Calculated properties

At the r2SCAN level, Li₂MgSiO₄ (P2₁/c) (T = 600 K) shows a cubic anharmonicity of the forces at classical thermal amplitudes as a percentage of the harmonic term of 21, a four-phonon scattering as a percentage of all scattering of heat-carrying phonons of 10 and a percentage contribution of tunneling to thermal conductivity of 19.
According to r2SCAN+U, titanium oxide (Ti₃O₅) (C2/m) (T = 600 K) has a cubic anharmonicity of the forces at classical thermal amplitudes as a percentage of the harmonic term of 22, a four-phonon scattering as a percentage of all scattering of heat-carrying phonons of 13 and a percentage contribution of tunneling to thermal conductivity of 19.
According to r2SCAN, Ta (P-421m) (at 600 K) has a cubic anharmonicity of the forces at classical thermal amplitudes as a percentage of the harmonic term of 13, a four-phonon scattering as a percentage of all scattering of heat-carrying phonons of 6 and a percentage contribution of tunneling to thermal conductivity of 8.
According to r2SCAN, Nd₄N₂Se₃ (C2/c) (T = 300 K) has a cubic anharmonicity of the forces at classical thermal amplitudes as a percentage of the harmonic term of 16, a four-phonon scattering as a percentage of all scattering of heat-carrying phonons of 12 and a percentage contribution of tunneling to thermal conductivity of 10.